DFT results

orthorhombic Ag2Te3(010) surface (space group Immm), d_slab = 13.0 Å; PBEsol+D3(BJ); work function 4.0 eV
Ni4Ga3Ge (space group R3), neutral Ga-on-Ni antisite (next to 6 Ga, 1 Ge and 6 Ni), 32-atom cell, from the pure elements; DFT-PBEsol; E_f 2.0 eV
hexagonal Sb2Te (space group P-3m1), S substituting for Te (3-fold site), 1 in 12; PET-MAD-S 1.6 (machine-learned potential) (remark: doubtful: it includes the strain energy of another functional's geometry); energy of substitution 0.0 eV
CdHg2Se2Te (space group Cmc21), (110) surface, 6.6 Å film; sX-LDA; electron affinity 4.3 eV
hexagonal IrLuSn(10-10) surface (space group P-62m), d_slab = 19.3 Å; r2SCAN+SOC; work function 3.8 eV
BaPt2Zn4, (100) film, about 8 Å thick (on the ordered crystal's own axes); GAM; calculated electronic band gap 0.0 eV
BaCuSn (space group C2/m); DFT (r2SCAN); atomic volume 30 Å³ per atom
L12 TiAl3 (space group Pm-3m), Nb substituting for Al, 1 in 24; PET-OMAD-S (machine-learned potential); energy of substitution -0.1 eV
orthorhombic AgAlO2(100) surface, d_slab = 5.3 Å; hybrid DFT (HSE06); specific surface energy 0.6 J m⁻²
monoclinic AsLi(100) surface (space group P2_1/c), d_slab = 10.2 Å; DFT-PBEsol; average distance from each atom to its closest neighbor 2.566 Å; z_max − z_min of the slab's atomic positions 7.667 Å; separation of the closest pair of atoms 2.480 Å
tetragonal CaGa2Pt2 (space group P4/nmm), neutral antisite platinum on the calcium sublattice (Pt_{Ca}), 30-atom supercell, referenced to the pure elements; PET-OMat-S (machine-learned potential); E_f 2.8 eV
Ca2LaSbO6 (space group P21/c), (001) surface, 4.1 Å film; DFT (r2SCAN); electron affinity 1.7 eV